FeCo₂Zn [P4/mmm, tetragonal] | r2SCAN | reflectivity (450 nm) 67 % | reflectivity (550 nm) 60 % | reflectivity (633 nm) 57 % | reflectivity (650 nm) 56 %
Ti4IrZn [P4/mmm] | r2SCAN | reflectivity (450 nm) 54 % | reflectivity (550 nm) 59 % | reflectivity (633 nm) 60 % | reflectivity (650 nm) 60 %
PdAgZn₄ [F4̄3m, cubic] | r2SCAN | reflectivity (450 nm) 59 % | reflectivity (550 nm) 58 % | reflectivity (633 nm) 55 % | reflectivity (650 nm) 55 %
Pd₃Bi₂ [Ibam, orthorhombic] | r2SCAN | reflectivity (450 nm) 58 % | reflectivity (550 nm) 59 % | reflectivity (633 nm) 62 % | reflectivity (650 nm) 63 %
Cu3Au12Al [P4/mmm] | r2SCAN | reflectivity (450 nm) 46 % | reflectivity (550 nm) 58 % | reflectivity (633 nm) 80 % | reflectivity (650 nm) 83 %
Ca₂Cu₂Au [C2/m, monoclinic] | r2SCAN | reflectivity (450 nm) 54 % | reflectivity (550 nm) 58 % | reflectivity (633 nm) 60 % | reflectivity (650 nm) 61 %
SmAuSn [P63mc] | r2SCAN | reflectivity (450 nm) 54 % | reflectivity (550 nm) 58 % | reflectivity (633 nm) 57 % | reflectivity (650 nm) 57 %
CaGa₄ [I4/mmm, tetragonal] | r2SCAN | reflectivity (450 nm) 63 % | reflectivity (550 nm) 61 % | reflectivity (633 nm) 58 % | reflectivity (650 nm) 58 %
Ti₈Bi [I4/mmm, tetragonal] | r2SCAN | reflectivity (450 nm) 50 % | reflectivity (550 nm) 49 % | reflectivity (633 nm) 56 % | reflectivity (650 nm) 58 %
Mg₂InBi₂ [P2₁/m, monoclinic] | r2SCAN+rVV10 | reflectivity (450 nm) 60 % | reflectivity (550 nm) 57 % | reflectivity (633 nm) 55 % | reflectivity (650 nm) 55 %
TaFe₄Sn [F4̄3m, cubic] | r2SCAN | reflectivity (450 nm) 52 % | reflectivity (550 nm) 58 % | reflectivity (633 nm) 56 % | reflectivity (650 nm) 55 %
La₂Pt₅Ga₄ [Fmmm, orthorhombic] | r2SCAN | reflectivity (450 nm) 40 % | reflectivity (550 nm) 50 % | reflectivity (633 nm) 55 % | reflectivity (650 nm) 55 %
tetragonal GeP | r2SCAN | reflectivity (450 nm) 58 % | reflectivity (550 nm) 48 % | reflectivity (633 nm) 51 % | reflectivity (650 nm) 52 %
SrLaPt₂P₂ [P6₃/mmc, hexagonal] | r2SCAN | reflectivity (450 nm) 32 % | reflectivity (550 nm) 36 % | reflectivity (633 nm) 41 % | reflectivity (650 nm) 44 %
La2YCoIn [P4/mmm] | r2SCAN | reflectivity (450 nm) 51 % | reflectivity (550 nm) 47 % | reflectivity (633 nm) 50 % | reflectivity (650 nm) 49 %
La6Mg2CoN [I4/m] | r2SCAN | reflectivity (450 nm) 47 % | reflectivity (550 nm) 56 % | reflectivity (633 nm) 53 % | reflectivity (650 nm) 53 %
Zr₄SnC₃ [P6₃/mmc, hexagonal] | r2SCAN | reflectivity (450 nm) 47 % | reflectivity (550 nm) 50 % | reflectivity (633 nm) 52 % | reflectivity (650 nm) 52 %
BaPt₂Zn₄ [P4₂/mnm, tetragonal] | r2SCAN | reflectivity (450 nm) 51 % | reflectivity (550 nm) 60 % | reflectivity (633 nm) 56 % | reflectivity (650 nm) 53 %
Sc₂HfGe₂ [P4/mbm, tetragonal] | r2SCAN | reflectivity (450 nm) 41 % | reflectivity (550 nm) 45 % | reflectivity (633 nm) 44 % | reflectivity (650 nm) 42 %
Mg₃In₂Sn₂ [C2/m, monoclinic] | r2SCAN | reflectivity (450 nm) 68 % | reflectivity (550 nm) 65 % | reflectivity (633 nm) 65 % | reflectivity (650 nm) 64 %
NbAs [I4₁md, tetragonal] | r2SCAN | reflectivity (450 nm) 46 % | reflectivity (550 nm) 47 % | reflectivity (633 nm) 51 % | reflectivity (650 nm) 51 %
Rh₃CuIn₄ [I4/mmm, tetragonal] | r2SCAN | reflectivity (450 nm) 40 % | reflectivity (550 nm) 41 % | reflectivity (633 nm) 48 % | reflectivity (650 nm) 50 %
MgHf3Rh4 [R-3m] | r2SCAN | reflectivity (450 nm) 36 % | reflectivity (550 nm) 34 % | reflectivity (633 nm) 40 % | reflectivity (650 nm) 41 %
Ba₂PtZn₃Ge₄ [P4̄m2, tetragonal] | r2SCAN | reflectivity (450 nm) 55 % | reflectivity (550 nm) 49 % | reflectivity (633 nm) 46 % | reflectivity (650 nm) 46 %
Zn2InAs2 [P-3m1] | r2SCAN | reflectivity (450 nm) 49 % | reflectivity (550 nm) 49 % | reflectivity (633 nm) 50 % | reflectivity (650 nm) 50 %
La₂ZrTiIr₂ [Ibam, orthorhombic] | r2SCAN | reflectivity (450 nm) 46 % | reflectivity (550 nm) 45 % | reflectivity (633 nm) 49 % | reflectivity (650 nm) 50 %
Hf4Pd15Al [P4/mmm] | r2SCAN | reflectivity (450 nm) 63 % | reflectivity (550 nm) 61 % | reflectivity (633 nm) 57 % | reflectivity (650 nm) 57 %
Sr₂Ag₃Zn₅ [P4̄m2, tetragonal] | r2SCAN | reflectivity (450 nm) 72 % | reflectivity (550 nm) 78 % | reflectivity (633 nm) 80 % | reflectivity (650 nm) 79 %
La₂PdAu₃Sn₄ [P4̄m2, tetragonal] | r2SCAN | reflectivity (450 nm) 51 % | reflectivity (550 nm) 54 % | reflectivity (633 nm) 56 % | reflectivity (650 nm) 56 %
MgPtGa [P6₃/mmc, hexagonal] | r2SCAN | reflectivity (450 nm) 41 % | reflectivity (550 nm) 71 % | reflectivity (633 nm) 76 % | reflectivity (650 nm) 78 %
CaAg4Al [Cmmm] | r2SCAN | reflectivity (450 nm) 63 % | reflectivity (550 nm) 79 % | reflectivity (633 nm) 79 % | reflectivity (650 nm) 80 %
Rh₃Bi [Pm3̄m, cubic] | r2SCAN | reflectivity (450 nm) 70 % | reflectivity (550 nm) 73 % | reflectivity (633 nm) 66 % | reflectivity (650 nm) 65 %